LAK run on ZnAt2 in I-42d, tetragonal (remark: doubtful: it includes the strain energy of another functional's geometry) finished: ΔE_f = -0.84 eV/atom